First-principles data

Task: estimate the HSE06 ΔSCF result for an O atom (bonded to 2 Zr at 2.06 to 2.22 Å and 2 Hf at 2.11 to 2.38 Å; 2.7 Å from the defect's centre; 2.9 Å into the orthorhombic Hf0.5Zr0.5O2 from the interface) at an O vacancy (charge +2; 4.5 Å into the orthorhombic Hf0.5Zr0.5O2 from the interface) in a stack of orthorhombic Hf0.5Zr0.5O2(100) on amorphous SiO2 (remark: atoms' shifts narrowly missed their lab check; one small model of the interface; the alloy is an ordered stand-in).
Answer: core-level O 1s binding-energy shift (relative to the same atom without the defect) 0.60 eV

Q: What does r2SCAN ΔSCF give for an O atom (neighbours Ga at 1.84 Å (which has 4 O), Zn at 1.87 Å (4 O), In at 2.12 Å (5 O); 3.91 Å from the defect) at an O vacancy holding one H (charge -1; as H on metal; the missing O was bonded to 2 In and 1 Ga; nearest metals In at 1.6 Å, In at 2.1 Å, Ga at 2.4 Å, Zn at 3.6 Å and In at 3.9 Å) in amorphous In-Ga-Zn-O (In:Ga:Zn = 10:1:1) (remark: not checked against measurements; a learned potential made the glass; it may ionize in a larger cell; metals trap two of the electrons, and in HSE06 such forms are almost never as stable as charge +1; without the cell's charged background, about 0.2 eV higher per unit of positive charge)?
A: The core-level O 1s binding-energy shift (relative to its element's mean in the defect-free film) is 0.05 eV.

Q: What does r2SCAN ΔSCF give for an O atom (neighbours Ga at 1.85 Å (which has 4 O), Zn at 1.98 Å (4 O), In at 2.11 Å (6 O); 2.54 Å from the defect) at an O vacancy holding one H (charge +1; as H on metal; the missing O was bonded to 2 Ga and 1 Zn; nearest metals Ga at 1.9 Å, Ga at 1.9 Å, Zn at 2.3 Å, Zn at 3.6 Å and Zn at 3.7 Å) in amorphous In-Ga-Zn-O (In:Ga:Zn = 1:4:1) (remark: not checked against measurements; a learned potential made the glass; without the cell's charged background, about 0.2 eV higher per unit of positive charge)?
A: The core-level O 1s binding-energy shift (relative to its element's mean in the defect-free film) is -0.31 eV.

Q: What does r2SCAN ΔSCF give for an O atom (neighbours Zn at 1.92 Å (which has 3 O), In at 2.06 Å (6 O), In at 2.09 Å (4 O); 2.63 Å from the defect) at an O vacancy (charge +2; the missing O was bonded to 3 In; nearest metals In at 2.4 Å, In at 2.5 Å, Zn at 2.8 Å, In at 3.2 Å and In at 3.4 Å) in amorphous indium zinc oxide with an atomic In:Zn ratio of 2:1 (remark: not checked against measurements; a learned potential made the glass; without the cell's charged background, about 0.2 eV higher per unit of positive charge)?
A: The core-level O 1s binding-energy shift (relative to its element's mean in the defect-free film) is 0.42 eV.

Task: estimate the r2SCAN ΔSCF result for an O atom (bonded to 3 Hf at 1.95 to 2.21 Å; 3.3 Å from the defect's centre; 4.3 Å into the amorphous HfO2 from the electrode's outer plane) at Cl on O's site (2.4 Å into the amorphous HfO2 from the electrode's outer plane) in a stack of amorphous HfO2 and amorphous SiO2 between TiN(001) electrodes with 1.7 more O per nm² (remark: atoms' shifts narrowly missed their lab check; one small model of the interface; the stack has a lower, rebuilt form; includes a wider rearrangement of the stack; the shift's zero is unsure by a few tenths of an eV).
Answer: core-level O 1s binding-energy shift (relative to the mean line 3 to 5.5 Å from the metal in the amorphous HfO2 without the defect) 0.75 eV

Task: estimate the r2SCAN ΔSCF on r2SCAN+rVV10 geometries result for an O atom (in C5H2F6O2; bonded to H and C; accepting an H bond from O, donating an H bond to O) of reacted hexafluoroacetylacetone (enol) (turned into C5H3F6O3 (with OH from the slab, on Ge)) on Ge(100)-(2×1) with every dimer capped by one OH and one H, the OH groups aligned on one side of the row (surface concentration Γ = 0.78 nm⁻²) (remark: not checked against measurements; other products may be lower).
Answer: core-level O 1s binding-energy shift (relative to O bonded to H and C in gaseous Hhfac) -2.11 eV, initial-state part of the O 1s shift (relative to O bonded to H and C in gaseous Hhfac) -0.84 eV and final-state (screening) part of the O 1s shift (relative to O bonded to H and C in gaseous Hhfac) -1.27 eV

Task: estimate the r2SCAN ΔSCF result for a hydroxyl's O at an O vacancy holding two H (charge +2) in amorphous In-Ga-Zn oxide (In:Ga:Zn = 3:2:1) (remark: a learned potential made the glass; without the cell's charged background, about 0.2 eV higher per unit of positive charge).
Answer: core-level O 1s binding-energy shift (relative to its element's mean in the defect-free film, mean over 8 sites) 1.66 eV, core-level O 1s binding-energy shift (relative to its element's mean in the defect-free film, lowest of 8 sites) 1.00 eV, core-level O 1s binding-energy shift (relative to its element's mean in the defect-free film, highest of 8 sites) 1.99 eV, core-level O 1s binding-energy shift (relative to its element's mean in the defect-free film, mean over the 3 sites where it's bonded to 2 In and 1 Ga) 1.60 eV and core-level O 1s binding-energy shift (relative to its element's mean in the defect-free film, mean over the 4 sites where it's bonded to 1 In and 1 Ga) 1.86 eV

Q: What does PBEsol ΔSCF on r2SCAN+rVV10 geometries give for an O atom (in C7H17HfN2O2; bonded to C and Hf; one of 2 alike) of the adsorbed product of the step O-Hf(NEtMe)3* + HCOOH → O-Hf(NEtMe)2(O2CH)* + HNEtMe (earlier: Hf(NEtMe)4 binds at O-H and loses NEtMe as HNEtMe) on α-cristobalite SiO2(101) with 4.9 single silanols per nm² (coverage 0.61 per nm²) (remark: not checked against measurements; the product may have lower forms; less sure, as electrons probably drifted into a level that the hole pulls down)?
A: The core-level O 1s binding-energy shift (relative to O bonded to C in gaseous HCOOH) is -0.49 eV.

Task: estimate the HSE06 ΔSCF on r2SCAN geometries result for an O atom (neighbours Zn at 1.96 Å (which has 4 O), Zn at 1.98 Å (4 O), Zn at 2.03 Å (4 O), In at 2.20 Å (5 O); 2.44 Å from the defect) at an O vacancy (charge 0; the missing O was bonded to 2 In and 2 Zn; nearest metals In at 1.6 Å, In at 1.9 Å, Zn at 2.3 Å, Zn at 2.7 Å and Zn at 2.9 Å) in amorphous In-Ga-Zn-O (In:Ga:Zn = 5:1:6) (remark: not checked against measurements; a learned potential made the glass).
Answer: core-level O 1s binding-energy shift (relative to its element's mean in the defect-free film) 0.54 eV

Q: What does HSE06 ΔSCF give for an O atom (bonded to 2 Si at 1.64 to 1.66 Å with an angle of 144°; 3.7 Å from the defect's centre; 0.4 Å into the Si from the interface) at a Si dangling bond (backed by three Si, a model of the Pb1 centre) with added S (charge +1; at the interface) in a stack of SiO2-on-silicon system with (001) substrate orientation (remark: atoms' shifts narrowly missed their lab check; one small model of the interface; includes this model's interface dipole)?
A: The core-level O 1s binding-energy shift (relative to the mean line inside the amorphous SiO2 without the defect) is -0.83 eV.

Q: What does HSE06 ΔSCF give for an O atom (bonded to 1 Al at 1.76 Å and 2 In at 2.06 to 2.09 Å; 2.9 Å from the defect's centre; 2.2 Å into the amorphous In3GaZn2O8 from the interface) at an O vacancy with added S (charge 0; 0.4 Å into the amorphous Al2O3 from the interface) in a stack of a-Al2O3/a-In3GaZn2O8 stack (remark: atoms' shifts narrowly missed their lab check; one small model of the interface; includes a wider rearrangement of the stack)?
A: The core-level O 1s binding-energy shift (relative to the same atom without the defect) is 0.50 eV.

Q: What does r2SCAN ΔSCF give for P_Si in hafnium silicate (I41/amd) (charge -1, atom: O with 1 P at 1.57 Å and 2 Hf at 2.20 to 2.24 Å, 1.6 Å from the defect) (remark: such values missed their lab check)?
A: The core-level O 1s binding-energy shift (relative to the perfect crystal) is 0.24 eV, the initial-state part of the O 1s shift (relative to the perfect crystal) is 0.38 eV and the final-state (screening) part of the O 1s shift (relative to the perfect crystal) is -0.14 eV.